Ag at the Σ7 (111) twist grain boundary in fcc Cu, 0.86 solutes per nm² of boundary / RPBE (remark: the same calculation in r2SCAN missed its lab check) / energy change on moving the solute from its most stable bulk Cu site to the most stable segregation site (negative if bound): -0.14 eV